| Crystal | Symmetry | Theory | Result |
|---|---|---|---|
| Cs3 Np2 Sc1 Se6 | C2/m | r2SCAN+rVV10 | m_e* (DOS) 0.68 m0; N_c at 300 K 1.4e+19 per cm³; CB1–CB2 separation within the CBM spin channel 0.38 eV; energy offset to the CBM of the other spin channel 0.25 eV; hole eff. mass 0.94 m0; valence band DOS mass 0.91 m0 |
| H2 I3 Pu1 | P-1 | r2SCAN+rVV10 | m_e* (DOS) 8.9 m0; N_c at 300 K 6.7e+20 per cm³; CB1–CB2 separation within the CBM spin channel 0.01 eV; energy offset to the CBM of the other spin channel 1.63 eV; hole eff. mass 22 m0; valence band DOS mass 6.4 m0 |
| Cl1 F4 Fr1 | C2/c | DFT-r2SCAN | m_e* (DOS) 17 m0; N_c at 300 K 1.8e+21 per cm³; energy distance from the lowest conduction band to the next 0.00 eV; hole eff. mass 13 m0; valence band DOS mass 14 m0; VB effective density of states at 300 K 1.3e+21 per cm³ |
| TlPdInCl6 | P312 | r2SCAN+rVV10 | m_e* (DOS) 7.3 m0; N_c at 300 K 4.9e+20 per cm³; CB1–CB2 separation within the CBM spin channel 0.01 eV; hole eff. mass 3.7 m0; valence band DOS mass 4.6 m0; VB effective density of states at 300 K 2.5e+20 per cm³ |
| B9 Mg1 N1 | R-3m | DFT-r2SCAN | m_e* (DOS) 0.96 m0; N_c at 300 K 2.4e+19 per cm³; energy distance from the lowest conduction band to the next 0.40 eV; hole eff. mass 0.81 m0; valence band DOS mass 1.8 m0; VB effective density of states at 300 K 5.9e+19 per cm³ |
| H7 Li3 Tc1 | P1 | DFT-r2SCAN | m_e* (DOS) 5.1 m0; N_c at 300 K 2.9e+20 per cm³; CB1–CB2 separation within the CBM spin channel 1.81 eV; hole eff. mass 7.1 m0; valence band DOS mass 8.6 m0; VB effective density of states at 300 K 6.3e+20 per cm³ |
| Cr1 Mg1 N4 Zn2 | Pmn2_1 | DFT-r2SCAN | m_e* (DOS) 4.4 m0; N_c at 300 K 2.3e+20 per cm³; energy distance from the lowest conduction band to the next 0.00 eV; hole eff. mass 1.3 m0; valence band DOS mass 1.3 m0; VB effective density of states at 300 K 3.6e+19 per cm³ |
| Fe1 K1 Na4 O4 | Pbca | r2SCAN+U | m_e* (DOS) 0.52 m0; N_c at 300 K 9.4e+18 per cm³; CB1–CB2 separation within the CBM spin channel 0.21 eV; hole eff. mass 23 m0; valence band DOS mass 19 m0; VB effective density of states at 300 K 2.1e+21 per cm³ |